DFT results

wurtzite CdSe (P6₃mc) containing 1.1×10²¹ cm⁻³ of I on the Se site (6.25% substitution), dopants: neutral and periodic, lattice: undoped r2SCAN+rVV10, site symmetry: 3m by r²SCAN (remark: not checked against measurements) → ⟨dNN⟩ around I 2.973 angstrom, min. NN distance of I 2.955 angstrom, length of the longest bond between iodine and its nearest neighbours 3.026 angstrom, off-centre displacement of iodine 0.06 angstrom, average bond length of the replaced host atom before doping 2.642 angstrom